First-principles data

r²SCAN predicts that orthorhombic CrVC in Fdd2 has an elastic constant (C11) of 368 GPa, an elastic constant (C12) of 113 GPa, an elastic constant (C13) of 62.8 GPa, an elastic constant (C22) of 416 GPa, an elastic constant (C23) of 84.4 GPa and an elastic constant (C33) of 373 GPa.